{"compound": "4H-SiC", "system": "Ruᵢ defect, 4H polytype, charge +1, spin 1/2, about Cs symmetry, nucleus: Si with 4 C at 1.78 to 2.02 Å and 1 Ru at 2.14 Å, 2.14 Å from the atom with the most spin", "method": "PBEsol on HSE06 geometries", "remark": "the isotropic part lacks core polarization", "isotropic ²⁹Si hyperfine parameter A_iso [MHz]": -4.59, "axial spin-dipolar term b of the ²⁹Si A-tensor (A∥ = a_iso + 2b) [MHz]": -6.75}
{"compound": "diamond cubic Si", "space_group": "Fd-3m", "system": "C on Si's site next to Te on Si's site, charge +1, spin 1/2, about C3v symmetry, nucleus: Si with 4 Si at 2.34 to 2.41 Å, 3.76 Å from the atom with the most spin, mean of 6 alike", "method": "HSE", "remark": "sensitive to the k-mesh; the isotropic part lacks core polarization", "isotropic ²⁹Si hyperfine parameter A_iso [MHz]": -7.97, "axial spin-dipolar term b of the ²⁹Si A-tensor (A∥ = a_iso + 2b) [MHz]": -1.07}